Compound & Case & Functional & Remark & Solute segregation energy from its most stable site in bulk Rh to the most favourable segregation site (negative for exothermic segregation) [eV] \\
\hline
Al at the Σ3(111)[1-10] coherent twin boundary in fcc Rh & segregant areal density 1.33 nm^-2 & RPBE & the same calculation in r2SCAN missed its lab check & -0.07 \\